Calculated properties

According to DFT (r2SCAN), a neutral Mo-on-P antisite defect in hexagonal nickel molybdenum phosphide NiMoP2 (space group P63/mmc, #194) (32-atom cell, from the pure elements) has a ΔEf of 3.9 eV.
According to DFT (LDA), the (010) surface of CdSb (space group Pbca) (8.3 Å film) has an electron affinity χ of 4.0 eV.